DFT results

Task: estimate the r2SCAN+rVV10 result for a vacuum-separated ZrO2 (011) slab containing 8 cation layers and constructed from the monoclinic structure (space group P21/c) (after adsorption of 1 HF per 38 Å² on each of the two surfaces) (remark: not checked against measurements).
Answer: in-plane surface stress τ in the direction of the 5.13 Å cell vector (positive in tension) -1.78 N/m, τ⊥ (surface stress normal to the 5.13 Å cell edge, tension positive) 1.58 N/m and surface shear stress magnitude along the 5.13 Å cell vector 0.11 N/m